rev-vdW-DF2 gives a sheet of GeTe (Ibam) (2 layers) an average nearest-neighbour interatomic distance of 2.781 angstrom, a vertical distance between the top and bottom atoms of 10.24 angstrom and an average layer-to-layer distance of 6.774 angstrom.